Calculated properties

compound	symmetry	system	theory	remark	result
Al(C<sub>2</sub>H<sub>5</sub>)<sub>3</sub>* → Al(C<sub>2</sub>H<sub>5</sub>)<sub>2</sub>* + C<sub>2</sub>H<sub>5</sub>* over RhAl(110) terminated by Al and Rh, C<sub>2</sub>H<sub>5</sub> precoverage 4.0 nm⁻²	-	periodic surface cell of 1.01 square nanometres	rev-vdW-DF2	this method missed its lab check on clean surfaces' barriers; the barrier may be too high, as the path starts above the reactants' lowest state; the layer rearranges into a higher form than its reference, and a lower one may exist; the saddle is mainly another motion than the bond's breaking	transition-state energy referenced to the vapor-phase reactant -0.39 eV; transition-state destabilisation relative to the clean surface, both energies referenced to the gas (positive = less stable) 1.11 eV
hydroxylated (0001) surface of α-Al<sub>2</sub>O<sub>3</sub> at a bridging OH coverage of 15.3 nm⁻²	-	band of the bend of CH bonded to two C and Ru (mixed with the bend of OH bonded to two Al; the 5th highest in wavenumber of 5 such; 6 modes per cell) at the reacting site after the step O-H* + RuCp2 → O-Ru(C5H5)* + CpH, slab model with a cell area of 1.4 nm²	PBEsol	not checked against measurements; the product may have lower forms	I<sub>IR</sub> per cell (E ⊥ surface) 88 km/mol
pyridine adsorbed on α-cristobalite SiO2(101) with 4.9 Cl per nm²	-	coverage 0.61 per nm², intact	r2SCAN+rVV10	-	sum of the net atomic Bader charges over the adsorbate 0.01 e; vacuum level shift upon adsorption -0.40 eV
polar orthorhombic (Pca21) HfO2 with Nd on 6.25% of the cation sites and compensating vacancies on 1.56% of the O sites	-	(001) film at 0% biaxial strain, one quasi-random Hf30Nd2O63 cell, single domain, axis 1 the long one and 3 along the polarization as counted from fluorite	r2SCAN	not checked against measurements	piezoelectric stress coefficient e<sub>33</sub> -1.36 C/m²; piezoelectric stress coefficient e<sub>31</sub> -1.81 C/m²; piezoelectric stress coefficient e<sub>32</sub> -1.50 C/m²; piezoelectric stress coefficient e<sub>15</sub> -0.33 C/m²; piezoelectric stress coefficient e<sub>24</sub> 0.57 C/m²
h-BN	-	vacancy–O complex (V<sub>B</sub>–O<sub>N</sub>), at the measured lattice, charge -1, spin 1/2, about C2v symmetry, nucleus: N with 2 B at 1.39 to 1.40 Å, with the most spin, mean of 2 alike	HSE06	-	¹⁴N HFC principal value A<sub>ii</sub> (lowest in magnitude) 77.5 MHz; nitrogen-14 hyperfine interaction tensor eigenvalue with the middle absolute value 80.6 MHz; ¹⁴N HFC tensor principal value of greatest magnitude 145 MHz; core-polarization correction to the ¹⁴N Fermi-contact hyperfine coupling -21.5 MHz
bare Cu(111)	-	Co atom (bonded to 4 C, and to 3 Cu of the surface; one of 2 alike) of intact adsorbed dicobalt hexacarbonyl tert-butylacetylene, coverage 0.67 per nm²	RPBE ΔSCF on r2SCAN+rVV10 geometries	not checked against measurements; partly dissociated, with a bond stretched by over 18%; less sure for a transition metal in a compound	core-level Co 2p3/2 binding-energy shift (relative to Co bonded to 5 C and Co in gaseous CCTBA, after adding the adsorbate-free surface's work function) -2.71 eV
reaction Rh(CH2CHCH2)(CO)2* → Rh(CH2CHCH2)(CO)* + CO* on Si-terminated MnP-type RhSi(011) (axes b < a < c) precovered with 3.8 N(CH3)2 per nm²	-	periodic surface cell of 1.58 square nanometres	harmonic transition-state theory on r2SCAN+rVV10//rev-vdW-DF2	the same calculation in rev-vdW-DF2 missed its lab check on clean surfaces' barriers; may be too fast, as any rise to the separated fragments isn't counted	log10(k<sub>f</sub>/s⁻¹) at 200 °C 2.7; log10(k<sub>f</sub>/s⁻¹) at 300 °C 4.5; log10(k<sub>f</sub>/s⁻¹) at 400 °C 5.8; log10 of the unblocked reaction probability per gas-surface encounter at 300 °C (no blocking by the layer) 0.0
O-site C near the a-SiO<sub>2</sub>/a-InGaZnO<sub>4</sub> interface	-	6.4 Å into the a-InGaZnO<sub>4</sub> from interface 2	TASK	one site in one model; a metastable level in HSE06; includes a wider rearrangement of the stack; an unsure charge correction; the same calculation in HSE06 missed its lab check	ε(+3/+2) − E<sub>VBM</sub>, a-InGaZnO<sub>4</sub> 1.30 eV
amorphous Ga-Zn mixed oxide with a molar Ga-to-Zn ratio of 1:2	-	O atom (bonded to 1 Ga and 3 Zn; 3.79 Å from the defect) at an O vacancy holding two H (charge 0; as two H on metals; the missing O was bonded to 1 Ga and 3 Zn; nearest metals Zn at 2.0 Å, Ga at 2.2 Å, Zn at 2.3 Å, Zn at 2.3 Å and Ga at 3.3 Å)	r2SCAN	such values missed their lab check; a learned potential made the glass	electric quadrupole coupling constant C_Q of the O-17 nucleus -2.64 MHz; EFG tensor asymmetry 0.62
Mn_Mo at the coincidence interface of tetragonal MoSi<sub>2</sub>(110) with elemental Ti(0001)	-	0.71 nm² of interface per solute atom, supercell with 4:9 surface cells, rotation angle 0.1°, in-plane strains in Ti of 2.8% and 2.5%	r2SCAN	this method missed its lab check; an idealized interface, with no sites tried inside the Ti; the conductor would break within itself first	free-surface minus interface segregation energy per solute atom (Rice-Wang, negative = embrittling), with the solute on the Ti fracture surface 1.65 eV; ΔW<sub>sep</sub> (solute on the Ti fracture surface) 0.37 J m-2
amorphous 2:1:3 indium-gallium-zinc oxide	-	O atom (bonded to 1 In, 1 Ga and 1 Zn at 1.84 to 2.09 Å), quenched structure 6, no defects	r2SCAN with semicore states	such values missed their lab check; a learned potential made the glass	electric quadrupole coupling constant C_Q of the O-17 nucleus 4.31 MHz
amorphous 1:1:2 indium-gallium-zinc oxide	-	O atom (bonded to 2 In and 1 Zn; to 2 In and 2 Zn without the defect; 2.91 Å from the defect) at an O vacancy holding one H (charge -1; as H on metal; the missing O was bonded to 1 In, 1 Ga and 2 Zn; nearest metals In at 1.6 Å, Ga at 1.6 Å, Zn at 2.5 Å, Ga at 2.9 Å and Zn at 2.9 Å)	LAK on r2SCAN geometries	such values missed their lab check; a learned potential made the glass; metals trap two of the electrons, and in HSE06 such forms are almost never as stable as charge +1	electric quadrupole coupling constant C_Q of the O-17 nucleus -4.56 MHz
sphalerite (ZnS)	-	Zn vacancy (V<sub>Zn</sub>), total magnetic moment 1 μB for q = +1 and 0 μB for q = 0	HISS	such values missed their lab check	vertical transition energy for radiative electron capture, initial charge state +1 2.89 eV; vertical absorption energy for exciting a valence band electron to the defect at charge +1 1.03 eV
O vacancy with 2 N in place of 2 O beside it near the interface of amorphous HfO<sub>2</sub> on amorphous SiO<sub>2</sub>	-	0.3 Å into the a-HfO<sub>2</sub> from interface 1	HSE06	one site in one model; shallow levels aren't counted; involves a charge at which two N have bonded as N2 or its anion; the defect moves or rebonds away from this site; includes a wider rearrangement of the stack	equilibrium trap charge state with E<sub>F</sub> at E<sub>v</sub> of a-HfO<sub>2</sub> 6 e; stable charge q with the Fermi energy at the amorphous HfO<sub>2</sub> conduction-band edge -2 e
quartz-type GeO<sub>2</sub>	-	Mg dopant on a Ge site (Mg<sub>Ge</sub>), charge -1, spin 1/2, about C2 symmetry, nucleus: Ge with 4 O at 1.73 to 1.74 Å, 4.43 Å from the atom with the most spin, mean of 2 alike	r2SCAN on HSE06 geometries	the isotropic part lacks core polarization	isotropic hyperfine coupling A<sub>iso</sub> of the ⁷³Ge nucleus 0.80 MHz; anisotropic ⁷³Ge hyperfine coupling constant b (A∥ = a + 2b) 0.01 MHz
reaction MoO2(acac)2* → MoO2(acac)* + acac* on Mo(111)	-	acac: acetylacetonate	harmonic transition-state theory on r2SCAN+rVV10//rev-vdW-DF2	the same calculation in rev-vdW-DF2 missed its lab check on barriers; no saddle, as the path falls straight to the products	log10(k<sub>f</sub>/s⁻¹) at 200 °C 10.3; log10(k<sub>f</sub>/s⁻¹) at 300 °C 10.8; log10(k<sub>f</sub>/s⁻¹) at 400 °C 11.1
transition state of the gas-phase ligand exchange Ni(CH2CHCH2)Cp + SiH2I2 → NiCpI + SiH2ICH2CHCH2	-	step 1 of 2 on the singlet surface	ωB97X-D3(BJ)	-	Si-C internuclear distance for the bond formed in going from reactants to products 3.18 Å; bond order (Mayer) of the Si–C bond formed on going from reactants to products 0.08
bare Ta(110) surface	-	ordered monolayer of the phosphonic acid C2H7O3P (R-PO(OH)2 → RPO3H* + ½ H2, R = ethyl), molecular coverage 4.35 nm⁻², 1 per periodic cell	optB88-vdW on rev-vdW-DF2 geometries	this kind of calculation missed its lab check; such changes were mostly too negative; noisy by about 0.05 eV	work function shift relative to the uncoated surface -2.53 eV
tetragonal Hf<sub>0.5</sub>Zr<sub>0.5</sub>O<sub>2</sub> (P42/nmc) with cation sites 3.12% occupied by Sr and O sites 1.56% vacant for compensation and 1.56% vacant uncompensated	-	stress-free, Zr<sub>16</sub>Hf<sub>15</sub>SrO<sub>62</sub> SQS supercell, one configuration	r2SCAN	not checked against measurements; the tetragonal cell is distorted, and is tetragonal only on average	mean high-frequency relative permittivity 5.06
reaction AlH3(N(CH3)3)* → AlH2(N(CH3)3)* + H* on Al-terminated RuAl(100) precovered with 13.0 F per nm²	-	periodic surface cell of 1.07 square nanometres	harmonic transition-state theory on optB88-vdW//rev-vdW-DF2	the same calculation in rev-vdW-DF2 missed its lab check on clean surfaces' barriers; the layer rearranges into a higher form than its reference, and a lower one may exist; an adsorbed state may be short-lived; the surface itself rearranges; no saddle, as the path falls straight to the products; may be too fast, as any rise to the separated fragments isn't counted	log10(k<sub>f</sub>/s⁻¹) at 200 °C 12.8; log10(k<sub>f</sub>/s⁻¹) at 300 °C 12.7; log10(k<sub>f</sub>/s⁻¹) at 400 °C 12.6
gaseous SiMeF3	-	name: trifluoro(methyl)silane	G0W0@ωB97X-D3(BJ)//ωB97X-D3(BJ)	-	vertical ionization energy from occupied level 1 (counted from the HOMO, degenerate levels as one) 13.4 eV; vertical ionization energy from occupied level 2 (counted from the HOMO, degenerate levels as one) 15.2 eV; vertical ionization energy from occupied level 3 (counted from the HOMO, degenerate levels as one) 15.6 eV; vertical ionization energy from occupied level 4 (counted from the HOMO, degenerate levels as one) 16.2 eV; vertical ionization energy from occupied level 5 (counted from the HOMO, degenerate levels as one) 16.8 eV; vertical ionization energy from occupied level 6 (counted from the HOMO, degenerate levels as one) 17.4 eV
reaction Ni(iPr-amd)2(g) + 4 AlH3(N(CH3)3)(g) → NiAl3(s) + AlH2(iPr-amd)(g) + 4 N(CH3)3(g) + 2 CH3CHCH2(g) + CH3CN(g) + 9/2 H2(g) + NH3(g)	-	iPr-amd: N,N'-diisopropylacetamidinate	r2SCAN+rVV10//rev-vdW-DF2	this method missed its lab check, putting depositions too far uphill	electronic contribution to the reaction energy -0.99 eV; ΔG<sub>rxn</sub> (200 °C, each gas at 1 bar) -7.24 eV; ΔG<sub>rxn</sub> (300 °C, each gas at 1 bar) -8.44 eV; ΔG<sub>rxn</sub> (400 °C, each gas at 1 bar) -9.64 eV
interstitial O in amorphous In-Ga-Zn oxide (In:Ga:Zn = 1:2:1)	-	at a site where it rests at charge 0 as a peroxide ion, with O bonded to In at 2.11 Å, Zn at 2.11 Å, and O bonded to Ga at 1.85 Å, In at 2.32 Å	HSE06 (relaxed in HSE06)	a learned potential made the glass; not checked against measurements, and a related check on crystals missed; one site in one model	(0/1-) acceptor level below the conduction band 1.24 eV; (0/1-) acceptor level above the valence band 1.68 eV; (1-/2-) double acceptor level above the valence band 1.38 eV
O vacancy near the interface of ZrO<sub>2</sub> on SiO<sub>2</sub> on Si(001)	-	in amorphous ZrO<sub>2</sub>, 1.8 Å away from interface 3, which is the second interface between SiO<sub>2</sub> and ZrO<sub>2</sub>, with 3 bonds to Zr	TASK	one site in one model; one charge is only metastable; the glass itself may hold the carrier; the same calculation in HSE06 missed its lab check	(+1/0) charge transition level above the Si VBM 1.11 eV
tetragonal ordered AlSb<sub>0.5</sub>As<sub>0.5</sub>	P-4m2	F dopant on a Sb site (F<sub>Sb</sub>), alloy with an ordered atomic arrangement	DD-RSH-CAM	a charge may not be stable; spin-orbit coupling matters here, and is left out	(2+/0) transition level above the valence band 0.25 eV; (2+/0) transition level below the conduction band 1.18 eV
the aqueous equilibrium [Co(NO3)(H2O)5]²⁺ ⇌ [Co(NO3)(OH)(H2O)4]⁺ + H⁺	-	ligand, in any protonation state: nitrate	ωB97M-V/SMD//B3LYP-D4 with 12 explicit outer waters	this method missed its lab check; the method's mean absolute error on like measurements is 1.6 log units	acidity constant pK_a at 25 °C 4.6; standard molar Gibbs energy of reaction at 25 °C 26.3 kJ/mol
gaseous MoCl3(NMe2)	-	name: trichloro(dimethylamido)molybdenum	G0W0@ωB97X-D3(BJ)//ωB97X-D3(BJ)	not checked against measurements	vertical ionization energy from occupied level 13 (counted from the HOMO, degenerate levels as one) 13.4 eV; vertical ionization energy from occupied level 14 (counted from the HOMO, degenerate levels as one) 13.6 eV; vertical ionization energy from occupied level 15 (counted from the HOMO, degenerate levels as one) 14.4 eV; vertical ionization energy from occupied level 16 (counted from the HOMO, degenerate levels as one) 15.0 eV; vertical ionization energy from occupied level 17 (counted from the HOMO, degenerate levels as one) 16.5 eV; vertical ionization energy from occupied level 18 (counted from the HOMO, degenerate levels as one) 16.7 eV
SiO2 on Si(110)	-	Si atom (bonded to 1 H at 1.59 Å and 3 Si at 2.34 Å; bonded to the added H; 9.0 Å into the Si from the interface) at interstitial H (charge +1; 7.8 Å into the Si from the interface) in a stack	HSE06 ΔSCF	atoms' shifts narrowly missed their lab check; one small model of the interface; the frozen core made Si's shifts 12% too large in test molecules	Si 2p core-level shift relative to the mean binding energy inside defect-free Si 1.13 eV
O vacancy with added H and Cl near the interface of Si4O5N2 on Si(001)	-	0.3 Å into the a-Si<sub>4</sub>O<sub>5</sub>N<sub>2</sub> from interface 1	HSE06	one site in one model; its depth differs with its charge	integrated spin density in charge state 0 0.00 Bohr magnetons
the aqueous cleavage of the Ti-O bond of Ti(OH)F2-OTi(OH)3 (a cluster model of TiO2) by HF2⁻	-	3 further explicit waters, etchant at 1 mol/L, a path on which the metal first binds the new group	LC-ωPBE-D3(BJ)/SMD//B3LYP-D4	this method missed its lab check; the metal has fewer neighbors than in many solids, so may react far more easily than its film; the metal may hold too few waters; ωB97M-V's barriers on metals are below measured ones; forms with a further bridge, which can be much lower, were left out	activation free energy at 25 °C (largest rise from the reactants or any earlier minimum) 59.6 kJ/mol; log10 of the pseudo-first-order Eyring rate constant per bond in s⁻¹ at 25 °C and 1 mol/L etchant 2.4
amorphous 3:1:1 indium-gallium-zinc oxide	-	O atom (bonded to 2 In and 2 Ga; 1.59 Å from the defect) at an O vacancy (charge +2; the missing O was bonded to 2 In and 1 Ga; nearest metals Ga at 1.7 Å, In at 2.1 Å, In at 2.3 Å, In at 3.2 Å and Ga at 3.3 Å)	LAK on r2SCAN geometries	such values missed their lab check; a learned potential made the glass	electric quadrupole coupling constant C_Q of the O-17 nucleus -2.62 MHz
tetragonal ordered In<sub>0.5</sub>Al<sub>0.5</sub>P	P-4m2	Cr interstitial (Cr<sub>i</sub>)	HSE06	-	nearest-neighbor Cr-P distance (charge state +2) 2.39 Å; nearest-neighbor Cr-P distance (charge state +1) 2.45 Å; nearest-neighbor Cr-P distance (charge state 0) 2.54 Å